Computed values

amorphous SiO2 with a surface OH density of 4.1 nm⁻², band of the antisymmetric C-H stretch of CH3 bonded to O (4 modes per cell) at the reacting site after the step O-H* + Si(nPr)(OMe)3 → O-Si(nPr)(OMe)2* + MeOH, simulation cell of 1.5 nm² by rev-vdW-DF2 (remark: not checked against measurements; one small patch, and a learned potential made the glass; the product may have lower forms) → I_IR per cell (E ⊥ surface) 11 km/mol
hydroxylated monoclinic HfO2(-111), with 2.3 terminal OH and 2.3 bridging OH per nm², band of the bend of OH bonded to two Hf (the highest in wavenumber of 3 such; one mode per cell) at the reacting site before the step O-HfCl3* + H2O → O-HfCl2(OH)* + HCl (earlier: HfCl4 binds at O-H and loses Cl as HCl), 1.3 nm² cell by r2SCAN+rVV10 (remark: not checked against measurements) → I_IR per cell (E ⊥ surface) 73 km/mol
hydroxylated rutile SnO2(110), with 4.7 terminal OH and 4.7 bridging OH per nm², band of the O-H stretch of weakly hydrogen-bonded OH bonded to Sn (6 modes per cell), 1.3 nm² cell by DFT-PBEsol (remark: not checked against measurements; rough, from few k-points) → sum of the two in-plane components of the infrared intensity per cell 790 km/mol
adsorbate-free Cu(111), band of the bend of CH bonded to two C (mixed with the bend of CH bonded to two C and Cu; the 7th highest in wavenumber of 8 such; one mode per cell) at the reacting site after the step aniline → NHPh* + H* (aniline dissociates at a bond to H), simulation cell of 0.9 nm² by rev-vdW-DF2 (remark: not checked against measurements; the product may have lower forms) → I_IR per cell (E ⊥ surface) 0.4 km/mol
clean Si(001)-2×1, band of the bend of SiH bonded to two Cl and Ge (the lower in wavenumber of 2 such; one mode per cell) at the reacting site after the step SiH2Cl2(g) → SiHCl2* + H* (at neighbouring atoms of two dimers in one row (bare Ge and bare Ge)), 2.4 nm² cell by DFT-PBEsol (remark: not checked against measurements; the product may have lower forms; rough, from few k-points) → sum of the two in-plane components of the infrared intensity per cell 91 km/mol
AlN(0001) with Al on-top site coverages θ(NH2) = 0.75 and θ(NH3) = 0.25, band of the rock of NH2 bonded to Al (mixed with the torsion of NH2 bonded to Al; the 2nd highest in wavenumber of 3 such; 2 modes per cell), simulation cell of 1.0 nm² by r2SCAN+rVV10 (remark: not checked against measurements; the slab has an unscreened polarization field) → I_IR per cell (E ⊥ surface) 0.0 km/mol
H-passivated 4H-SiC(0001) with single-bilayer steps, band of the Si-H stretch of SiH bonded to three C (one mode per cell) at the reacting site before the step H* + H* → H2(g) (at an atom of a step's edge and the lower terrace's nearest (C-H and Si-H); with very narrow terraces), simulation cell of 2.6 nm² by DFT-PBEsol (remark: not checked against measurements) → I_IR per cell (E ⊥ surface) 9.3 km/mol
hydroxylated β-Ga2O3(010) surface with 5.8 terminal and 5.8 bridging OH groups per nm², band of the O-H stretch of hydrogen-bonded OH bonded to two Ga (the highest in wavenumber of 4 such; 2 modes per cell), simulation cell of 1.4 nm² by DFT-PBEsol (remark: not checked against measurements; rough, from few k-points) → sum of the two in-plane components of the infrared intensity per cell 1800 km/mol